Calculated properties

r²SCAN+rVV10 predicts that PtCoO2(0001)/ferroelectric orthorhombic ZrO2(110), fit 2 (remark: this method failed a lab check: work of separation) has a W_sep of 2.97 J m⁻². r²SCAN+rVV10 with HSE06 band edges predicts that Fm-3m NbN(100) on P-4m2 Si3Ge(112) [diamond structure (110)] (remark: this method failed a lab check: a barrier's change between two metals on one substrate) has an electron barrier height of 0.821 eV and a hole barrier height of 0.00423 eV.